## monoclinic ordered In0.2Ga0.4Al0.4P (space group No. 6)
MACE-MPA-0+D3(BJ) (machine-learned potential) results
VRH shear modulus G: 39.83 GPa
Young's modulus (Voigt–Reuss–Hill average): 103.7 GPa
largest normal-mode wavenumber at the simulation cell's Brillouin-zone center: 447.2 cm^-1
mixing energy relative to Ga3Al2P5 and In3Al2P5 in the Cm structure: 9.541 meV/atom
ν_VRH: 0.302
hardness (Vickers, empirical estimate): 6.014 GPa

## HfZrN2 (space group P-6m2)
SevenNet-l3i5 (machine-learned potential) results
VRH shear modulus G: 134.1 GPa
Young's modulus (Voigt–Reuss–Hill average): 344.9 GPa
single-crystal elastic constant C11: 449.1 GPa
single-crystal elastic constant C12: 177.2 GPa
single-crystal elastic constant C13: 162.8 GPa
single-crystal elastic constant C33: 513.4 GPa

## rhombohedral GaInS3 (space group No. 161)
LDA results
VRH shear modulus G: 25.08 GPa
Young's modulus (Voigt–Reuss–Hill average): 68.73 GPa
largest normal-mode wavenumber at the simulation cell's Brillouin-zone center: 359.4 cm^-1
mixing energy relative to In2S3 and Ga2S3 in the R-3c structure: 16.14 meV/atom
ν_VRH: 0.370
isotropic aggregate VP: 5.042 km s⁻¹

## cubic ordered LiGaSi0.25Ge0.75 (space group No. 215)
PET-OMat-S (machine-learned potential) results
VRH shear modulus G: 35.65 GPa
Young's modulus (Voigt–Reuss–Hill average): 87.89 GPa
largest normal-mode wavenumber at the simulation cell's Brillouin-zone center: 316.1 cm^-1
mixing energy relative to LiGaSi and LiGaGe in the F-43m structure: 1.730 meV/atom
ν_VRH: 0.233
isotropic aggregate VP: 4.871 km s⁻¹

## cubic WAg3 (space group No. 225)
EAM (force field) results
VRH shear modulus G: 39.23 GPa
Young's modulus (Voigt–Reuss–Hill average): 107.8 GPa
largest normal-mode wavenumber at the simulation cell's Brillouin-zone center: 166.5 cm^-1
ν_VRH: 0.374

## orthorhombic AlIn2P2Sb (space group No. 44)
MACE-MPA-0 (machine-learned potential) results
VRH shear modulus G: 26.94 GPa
Young's modulus (Voigt–Reuss–Hill average): 70.63 GPa

## monoclinic ordered Hf0.25Zr0.25Ti0.5S2 (space group No. 10)
SevenNet-0+D3(BJ) (machine-learned potential) results
VRH shear modulus G: 25.93 GPa
Young's modulus (Voigt–Reuss–Hill average): 65.98 GPa
ν_VRH: 0.272

## PbSnSTe (space group R3m)
MACE-MPA-0 (machine-learned potential) results
remark: doubtful: the cell is unstable against strain in DFT
VRH shear modulus G: 12.90 GPa
Young's modulus (Voigt–Reuss–Hill average): 33.41 GPa
single-crystal elastic constant C11: 57.96 GPa
single-crystal elastic constant C12: 21.78 GPa
single-crystal elastic constant C13: 19.58 GPa
single-crystal elastic constant C33: 27.07 GPa

## trigonal Ga2InSb3 (space group No. 156)
GGA-PBEsol results
remark: doubtful
VRH shear modulus G: 23.00 GPa
Young's modulus (Voigt–Reuss–Hill average): 59.48 GPa
single-crystal elastic constant C11: 78.36 GPa
single-crystal elastic constant C12: 36.30 GPa
single-crystal elastic constant C13: 27.03 GPa
single-crystal elastic constant C33: 93.84 GPa

## MgZn3Se4 (space group P-43m)
PET-OMAD-S (machine-learned potential) results
VRH shear modulus G: 23.49 GPa
Young's modulus (Voigt–Reuss–Hill average): 61.98 GPa
largest normal-mode wavenumber at the simulation cell's Brillouin-zone center: 296.4 cm^-1
mixing energy relative to ZnSe and MgSe in the F-43m structure: 11.89 meV/atom
ν_VRH: 0.319
isotropic aggregate VP: 4.300 km s⁻¹

## rhombohedral MgCa3LiB3N6 (space group No. 166)
PET-OMat-S (machine-learned potential) results
VRH shear modulus G: 65.67 GPa
Young's modulus (Voigt–Reuss–Hill average): 158.5 GPa
largest normal-mode wavenumber at the simulation cell's Brillouin-zone center: 1747 cm^-1
ν_VRH: 0.207
isotropic aggregate VP: 8.276 km s⁻¹
transverse elastic wave velocity in the polycrystal: 5.032 km s⁻¹

## cubic In4AsN3 (space group No. 215)
PET-MAD-S 1.6 (machine-learned potential) results
VRH shear modulus G: 41.41 GPa
Young's modulus (Voigt–Reuss–Hill average): 109.9 GPa
single-crystal elastic constant C11: 140.3 GPa
single-crystal elastic constant C12: 88.19 GPa
single-crystal elastic constant C44: 56.49 GPa
ν_VRH: 0.327